DFT results

PW91 run on cubic O₃SrV in No. 221, +1% (111) biaxial strain, out-of-plane dimension fixed finished: net magnetic moment = 0.00 μB/atom
WC run on BaFe₂LaO₆ in No. 225, -3% strain applied along the [111] axis finished: net magnetic moment = 0.66 μB/atom
mBJ run on VSe in Cmcm, at 2 GPa finished: net magnetic moment = 0.00 μB/atom
r²SCAN run on rhenium ditelluride in No. 164 finished: net magnetic moment = 0.50 μB/atom
MS2 run on FeB in Pnma, -4.5% uniaxial strain along [100] finished: net magnetic moment = 0.54 μB/atom; vs measured: unstrained FeB (Pnma): saturation moment per atom 0.56 μB (extrapolated to 0 K)
WC run on Co₂Fe₃Pd in No. 123 finished: net magnetic moment = 2.01 μB/atom
PW91 run on CuMn₃O₄ in No. 166 finished: net magnetic moment = 1.66 μB/atom
r²SCAN run on vanadium(IV) sulfide, free-standing 2D crystal, -1.2% in-plane biaxial strain (remark: doubtful) finished: net magnetic moment = 0.22 μB/atom
r²SCAN run on F₇Li₂MgNi in No. 74 finished: net magnetic moment = 0.00 μB/atom
GGA-PBE run on spinel iron thiochromite in No. 227, (001) plane strained biaxially by -1.5% (remark: not the ground state) finished: net magnetic moment = 1.37 μB/atom; vs measured: unstrained FeCr2S4 (spinel, Fd-3m): saturation moment per atom 0.227 μB
HSE run on O₆Pb₂RuZr in No. 123 finished: net magnetic moment = 0.21 μB/atom
LDA run on Fe3C in Pnma, +1.5% biaxial strain in the (100) plane finished: net magnetic moment = 1.36 μB/atom; vs measured: unstrained Fe3C (cementite, Pnma): saturation moment per atom 1.2 μB (291 K, average per Fe atom at 18 C)
LDA (VWN) run on Fe₃Mn₃Sn₂ in No. 99 finished: net magnetic moment = 1.60 μB/atom
GGA-PBEsol run on NbO₆RuSr₂ in No. 12, +1% strain applied along the [010] axis finished: net magnetic moment = 0.10 μB/atom
r²SCAN run on La2Cr2O7 in Cc finished: net magnetic moment = 0.36 μB/atom
PBE+U run on BaF₅Mn in No. 19 finished: net magnetic moment = 0.57 μB/atom